First-principles data

Within r2SCAN+U, averaged at 300 K, NiMnIn2O6 (space group P21/c) is found to have a mean hole mass of 1.62 mₑ.
Within r2SCAN+rVV10, averaged at 300 K, CdZnInOF5 (space group #14) is found to have a mean hole mass of 2.51 mₑ.
Within r2SCAN+rVV10, averaged at 300 K, KAgGaAlO4 (space group P21) is found to have a mean hole mass of 6.29 mₑ.
Within r2SCAN, averaged at 300 K, over all directions, ordered Mg0.2Zn0.8O (space group #82) is found to have a mean hole mass of 1.94 mₑ.
Within r2SCAN+rVV10, without spin-orbit coupling, averaged at 300 K, over all directions, SrPdO3 (space group Pnma) is found to have a mean hole mass of 2.94 mₑ.
Sr2Ac3N3H4 (space group #139) was studied in r2SCAN, averaged at 300 K, over all directions, where its mean hole mass equals 0.79 mₑ.
Within r2SCAN, averaged at 300 K, over all directions, Ca2InGa2GeSi2O12F (space group #11) is found to have a mean hole mass of 5.48 mₑ.
ordered Sn0.5Ge0.5Se0.125S0.875 (space group #4) was studied in r2SCAN, averaged at 300 K, over all directions, where its mean hole mass equals 0.36 mₑ.
Within r2SCAN, averaged at 300 K, over all directions, Ca3Al2Ge3O12 (space group #5) is found to have a mean hole mass of 6.53 mₑ.
LiSrYH4F2 (space group #107) was studied in r2SCAN, averaged at 300 K, over all directions, where its mean hole mass equals 1.36 mₑ.
Within r2SCAN+rVV10, without spin-orbit coupling, averaged at 300 K, over all directions, Ge3W4S11 (space group #147) is found to have a mean hole mass of 0.74 mₑ.
Within r2SCAN+rVV10, averaged at 300 K, TlAgAlOF5 (space group #74) is found to have a mean hole mass of 3.35 mₑ.
Within r2SCAN+rVV10, without spin-orbit coupling, averaged at 300 K, over all directions, KAu (space group Fm-3m) is found to have a mean hole mass of 1.98 mₑ.
Hf3OS5 (space group #11) was studied in r2SCAN+rVV10, without spin-orbit coupling, averaged at 300 K, over all directions, where its mean hole mass equals 1.11 mₑ.
Ni2SiO6 (space group P-31m) was studied in r2SCAN+U+rVV10, without spin-orbit coupling, averaged at 300 K, over all directions, where its mean hole mass equals 1.22 mₑ.
Within r2SCAN, averaged at 300 K, over all directions, sinoite (disilicon dinitride oxide) is found to have a mean hole mass of 2.93 mₑ.
Within r2SCAN+U, averaged at 300 K, Bi2CoMnO6 (space group #15) is found to have a mean hole mass of 3.54 mₑ.
thallium(III) fluoride (TlF3) (space group #167) was studied in r2SCAN, averaged at 300 K, over all directions, where its mean hole mass equals 1.89 mₑ.
Within r2SCAN, averaged at 300 K, over all directions, Ra2PbTiO6 (space group #194) is found to have a mean hole mass of 6.79 mₑ.
RaAg2GeS4 (space group #23) was studied in r2SCAN, averaged at 300 K, over all directions, where its mean hole mass equals 0.52 mₑ.
ordered GeSe0.5S0.5 (space group #160) was studied in r2SCAN, averaged at 300 K, over all directions, where its mean hole mass equals 0.16 mₑ.
Within r2SCAN, averaged at 300 K, over all directions, Ba2PbTiO6 (space group Pmc21) is found to have a mean hole mass of 2.36 mₑ.
Within r2SCAN, averaged at 300 K, over all directions, Sr2MgTeO6 (space group I4/m) is found to have a mean hole mass of 1.90 mₑ.
Ag2HgGeS4 (space group #121) was studied in r2SCAN, averaged at 300 K, over all directions, where its mean hole mass equals 0.95 mₑ.
ordered Mg0.125Zn0.875Se (space group #216) was studied in r2SCAN, averaged at 300 K, over all directions, where its mean hole mass equals 0.71 mₑ.
Within r2SCAN, averaged at 300 K, over all directions, K2SnSi3O9·H2O (space group #14) is found to have a mean hole mass of 8.03 mₑ.
Within r2SCAN, averaged at 300 K, over all directions, PbCd2TiO6 (space group R3) is found to have a mean hole mass of 2.15 mₑ.
Within a calculation of effective masses (r2SCAN on HSE06's structure, without spin-orbit coupling), anatase hafnium oxide is found to have a mean hole mass of 1.60 mₑ, a hole mass in the lightest direction of 1.37 mₑ, a hole mass in the heaviest direction of 2.39 mₑ, a density-of-states mass of the holes of 3.37 mₑ, a holes' distance to the next band at their edge of 0.00 eV and a holes' least distance to the next band, among the states near their edge of 0.00 eV.
K4BaZn6P6 (space group P312) was studied in r2SCAN, averaged at 300 K, over all directions, where its mean hole mass equals 0.46 mₑ.
Within r2SCAN+D4, without spin-orbit coupling, averaged at 300 K, over all directions, Si6As8Se3 (space group #157) is found to have a mean hole mass of 0.59 mₑ.
Zn2InOF5 (space group #31) was studied in r2SCAN+rVV10, averaged at 300 K, where its mean hole mass equals 10.82 mₑ.
AlCl3 (space group R-3c) was studied in r2SCAN, averaged at 300 K, over all directions, where its mean hole mass equals 1.28 mₑ.